Simulation summary

RPBE ΔSCF on r²SCAN+rVV10 geometries run on Mo(110) with one threefold-site O atom per two top-layer Mo atoms (2×1 periodicity), surface Mo atom (bonded to O and 10 Mo, and to N of the adsorbate; 1.0 Å below the adsorbate-free surface's top heavy atom) beside intact adsorbed Sn(NMe2)4, surface coverage 0.89 nm⁻² (remark: its lab check passed, but had no case like this) finished: Mo 3d5/2 core-level binding energy (CLBE, Fermi-level reference, aligned to one measured peak) = 228.06 eV, ΔEB(Mo 3d5/2) relative to the substrate line = 0.17 eV